Calculated properties

Calculations on Fe migration by the interstitial mechanism in TiB2 [P6/mmm] with PBEsol on r²SCAN geometries (remark: not checked against measurements) yield an activation energy for migration within the (001) plane of 0.19 eV and a 3D migration barrier of 2.06 eV. With PBEsol ΔSCF on HSE06 geometries, we obtain for a Ga atom (bonded to 2 N at 2.18 to 2.21 Å with an angle of 94°; 2.6 Å from the defect's centre; 0.2 Å into the GaN from the interface at the Ga face (0001) of GaN) at an N vacancy with added O (charge -1; 1.4 Å into the GaN from the interface at the Ga face (0001) of GaN) in a stack of SiO2 on the polar faces of GaN (remark: atoms' shifts narrowly missed their lab check; one small model of the interface) a Ga 2p binding energy shift referenced to the average in the interior of defect-free GaN of -1.12 eV, an initial-state term of the Ga 2p XPS chemical shift, measured from the mean peak position within the GaN layer of the defect-free model of -1.30 eV and a total Ga 2p BE shift minus its initial-state part (ref. mean line inside defect-free GaN) of 0.18 eV. With harmonic transition-state theory on rev-vdW-DF2, we obtain for the reaction H2O* → OH* + H* on Ru(0001) precovered with 1.3 DMPD per nm² (1.59 nm² cell, dmpd: 2,4-dimethylpentadienyl) (remark: this method missed its lab check on clean surfaces' barriers) a log10 of the forward rate constant in s⁻¹ at 200 °C of 7.3, a log10 of the forward rate constant in s⁻¹ at 300 °C of 8.1, a log10 of the forward rate constant in s⁻¹ at 400 °C of 8.7 and a log10 of the reverse reaction rate per site in s⁻¹ at unit coverages and 300 °C of 4.1. With r²SCAN+rVV10, we obtain for tetragonal (P42/nmc) HfO2 with Gd on 6.25% of the cation sites and compensating vacancies on 1.56% of the O sites (clamped to the polar phase's (111) plane at -2% biaxial strain, in its own lowest orientation, one quasi-random Hf30Gd2O63 cell) (remark: this method missed its lab check; the tetragonal cell is distorted, and is tetragonal only on average) a ΔE vs. polar Pca21 film of 3.7 meV per formula unit. Calculations on a C atom (in C7H12NOZr; bonded to 3 H and N; one of 2 alike) of the adsorbed product of the step O-Zr(C5H5)(NMe2)2* + H2O → O-Zr(C5H5)(NMe2)(OH)* + HNMe2 (earlier: ZrCp(NMe2)3 binds at O-H and loses NMe2 as HNMe2) on (0001) face of hexagonal-phase La2O3 after hydroxylation, with OH at an areal density of 10.0 nm⁻² (coverage 0.83 × 10¹⁴ cm⁻²) with r²SCAN on r²SCAN+rVV10 geometries (remark: one of several forms of this termination; the surface is metastable, as it has a lower form; the product may have lower forms) yield a ground-state q_Bader(C) of 0.37 e. With PW6B95-D3(BJ)//ωB97X-D3(BJ), we obtain for the gas-phase proton-transfer reaction ScBr3 + CH3SH → Sc(CH3S)Br2 + HBr (remark: the same calculation in ωB97M-V missed its lab check on transition metals' reaction enthalpies) a reaction enthalpy ΔH_r (298 K) of 72.5 kJ mol⁻¹. Calculations on the aqueous cleavage of the Sc-O bond of Sc(OH)2(H2O)-OSi(OH)3 (a cluster model of a silicate of Sc) by acid hydrolysis with H3O⁺ (hydrolysis in 1 M etchant with 3 extra explicit solvent waters) with ωB97M-V/SMD//B3LYP-D4 (remark: this method missed its lab check; the metal has fewer neighbors than in many solids, so may react far more easily than its film; the metal may hold too few waters; ωB97M-V's barriers on metals are below measured ones; forms with a further bridge, which can be much lower, were left out) yield a ΔG‡ at 25 °C (maximum rise in G from the reactants or any prior minimum) of 59.0 kJ mol⁻¹ and a log10 k (Eyring, per bond, k in s⁻¹, 25 °C, 1 M etchant) of 2.5. Calculations on Zr substituting for Hf at the (101) twin boundary in monoclinic HfO2 (charge 0, one solute atom per 0.82 nm²) with r²SCAN (remark: not checked against measurements) yield an E_seg at the most stable segregation site, relative to a substitutional site in bulk HfO2 (negative if bound) of -0.05 eV.